With rev-vdW-DF2, we obtain for O(ads) on Ru(10-15) precovered with acac (C5H7O2) at 1.8 ligands/nm² (1.69 nm² cell, acac: acetylacetonate) a shortest O–Ru bond length between adsorbate and surface of 1.89 Å.